{"formula": "tetragonal CdBeSi2P4", "sg": "I-4, #82", "xc": "DFT (r2SCAN)", "atomic volume [Å³ per atom]": 18.9}
{"formula": "orthorhombic AlCsS2", "sg": "Ama2, #40", "xc": "DFT (r2SCAN)", "atomic volume [Å³ per atom]": 34.8}
{"formula": "monoclinic Sb4O4SeS", "sg": "Pm, #6", "xc": "r2SCAN+D3(BJ)", "harmonic average of the effective mass of holes over crystal directions [m0]": 0.809, "highest zone-center phonon frequency of the computed cell [cm-1]": 631.8}
{"formula": "HfSn2S6", "sg": "R-3", "xc": "HSE06+D3", "atomic volume [Å³ per atom]": 23.5}